Simulation summary

Within HSE06 on r²SCAN geometries, an O atom (bonded to 2 Ga and 1 Zn; 2.35 Å from the defect) at an O vacancy holding two H (charge +2; as one H on metal and a hydroxyl; the missing O was bonded to 2 In and 1 Ga; nearest metals Ga at 1.8 Å, In at 2.3 Å, In at 2.4 Å, Ga at 3.2 Å and In at 3.4 Å) in amorphous InGaZnO4 of low density (5.24 g/cm³) (remark: such values missed their lab check; a learned potential made the glass) is found to have a NQCC C_Q for ¹⁷O of 5.25 MHz.
An O atom (bonded to 1 In and 2 Ga at 1.88 to 2.05 Å) in In-Ga-Zn oxide (amorphous, 3:1:1 metal atomic ratio) (melt-quench model no. 1, without defects) was studied in LAK on r²SCAN geometries (remark: such values missed their lab check; a learned potential made the glass), where its NQCC C_Q for ¹⁷O equals 3.05 MHz.